Calculated properties

ωB97X-D3(BJ) run on gaseous HfCl2(NEtMe)⁺, singlet, rearranged, cation of: dichloro(ethylmethylamido)hafnium finished: zero-point energy = 3.082 eV
ωB97X-D3(BJ) run on gaseous AsMe2⁺, singlet, cation of: dimethylarsenic finished: zero-point energy = 1.965 eV
ωB97X-D3(BJ) run on gaseous RuI(CO)4⁺, singlet, cation of: tetracarbonyliodoruthenium finished: zero-point energy = 0.960 eV
ωB97X-D3(BJ) run on gaseous SiMe3(OAc)⁺, doublet, cation of: (acetato)trimethylsilane finished: zero-point energy = 4.402 eV
ωB97X-D3(BJ) run on gaseous RuO2(OH)2⁻, doublet, anion of: dihydroxodioxoruthenium finished: zero-point energy = 0.916 eV, lowest harmonic frequency = 131 cm-1, highest normal-mode frequency (harmonic) = 3891 cm-1
ωB97X-D3(BJ) run on gaseous W(O)Me2, name: dimethyloxotungsten (remark: a ground state's spin is unsure) finished: zero-point energy = 1.969 eV
ωB97X-D3(BJ) run on gaseous Si3H8, name: trisilane finished: zero-point energy = 1.826 eV
ωB97X-D3(BJ) run on gaseous RhCp(CO)(PH3)⁺, doublet, cation of: carbonyl(cyclopentadienyl)(phosphine)rhodium finished: zero-point energy = 3.325 eV
ωB97X-D3(BJ) run on gaseous MoO2Br⁻, triplet, anion of: bromodioxomolybdenum (remark: a ground state's spin is unsure) finished: zero-point energy = 0.166 eV
ωB97X-D3(BJ) run on gaseous Ti(iPr)(OMe)3⁻, doublet, anion of: isopropyltrimethoxotitanium finished: zero-point energy = 5.819 eV
ωB97X-D3(BJ) run on gaseous InCpMe2, name: (cyclopentadienyl)dimethylindium finished: zero-point energy = 4.217 eV
ωB97X-D3(BJ) run on gaseous GaMe2(OMe)⁻, doublet, anion of: methoxodimethylgallium (remark: the ion is at best metastable) finished: zero-point energy = 3.016 eV
ωB97X-D3(BJ) run on gaseous BMe2(OEt)⁺, doublet, cation of: ethoxydimethylborane finished: zero-point energy = 3.982 eV
ωB97X-D3(BJ) run on gaseous Hf(OEt)4⁻, doublet, anion of: tetraethoxohafnium (remark: the ion is at best metastable) finished: zero-point energy = 7.578 eV
ωB97X-D3(BJ) run on gaseous InMe2(StBu)⁺, doublet, cation of: (tert-butanethiolato)dimethylindium finished: zero-point energy = 5.328 eV
ωB97X-D3(BJ) run on gaseous Sn(SH)2, name: bis(sulfanyl)tin finished: zero-point energy = 0.517 eV, lowest harmonic frequency = 117 cm-1, highest normal-mode frequency (harmonic) = 2753 cm-1
ωB97X-D3(BJ) run on gaseous GaMe3(SMe2), name: (dimethyl sulfide)trimethylgallium finished: zero-point energy = 5.054 eV
ωB97X-D3(BJ) run on gaseous Ru(CO)4(NMe3)⁻, doublet, in loosely held pieces, anion of: tetracarbonyl(trimethylamine)ruthenium finished: zero-point energy = 4.175 eV
ωB97X-D3(BJ) run on gaseous ZnMe2(NH3), name: amminedimethylzinc finished: zero-point energy = 2.919 eV
ωB97X-D3(BJ) run on gaseous GaH3, name: gallium trihydride finished: zero-point energy = 0.516 eV
ωB97X-D3(BJ) run on gaseous Ru(CO)4(OH2)⁺, doublet, cation of: aquatetracarbonylruthenium finished: zero-point energy = 1.585 eV
ωB97X-D3(BJ) run on gaseous TeOF⁻, singlet, anion of: fluorooxotellurium finished: zero-point energy = 0.093 eV
ωB97X-D3(BJ) run on gaseous SiMe2(nBu)⁻, singlet, anion of: butyldimethylsilicon finished: zero-point energy = 5.300 eV
ωB97X-D3(BJ) run on gaseous NHtBu⁻, singlet, anion of: tert-butylaminyl radical finished: zero-point energy = 3.616 eV
ωB97X-D3(BJ) run on gaseous Ta(NEtMe)2⁺, triplet, rearranged, cation of: bis(ethylmethylamido)tantalum (remark: a ground state's spin is unsure) finished: zero-point energy = 6.047 eV
ωB97X-D3(BJ) run on gaseous Zn(NHtBu)2, name: bis(tert-butylamido)zinc finished: zero-point energy = 7.523 eV
ωB97X-D3(BJ) run on gaseous C5F12⁺, doublet, cation of: perfluoropentane finished: zero-point energy = 1.753 eV
ωB97X-D3(BJ) run on gaseous MgCl(NEt2)⁺, doublet, cation of: chloro(diethylamido)magnesium finished: zero-point energy = 3.763 eV
ωB97X-D3(BJ) run on gaseous SnMe2F2, name: difluorodimethyltin finished: zero-point energy = 2.088 eV
ωB97X-D3(BJ) run on gaseous Ni(OH)(Me-amd), name: (N,N'-dimethylacetamidinato)(hydroxo)nickel finished: zero-point energy = 3.937 eV
ωB97X-D3(BJ) run on gaseous pyrrole finished: zero-point energy = 2.268 eV
ωB97X-D3(BJ) run on gaseous WOBr2⁺, doublet, cation of: dibromooxotungsten finished: zero-point energy = 0.137 eV